Calculated properties

[DFT-r2SCAN] orthorhombic MgHgPtO4 in Imma: calculated least direct gap with spin-orbit coupling = 1.20 eV
[DFT-r2SCAN] monoclinic CsSe2IO8 in C2/m: calculated least direct gap with spin-orbit coupling = 2.79 eV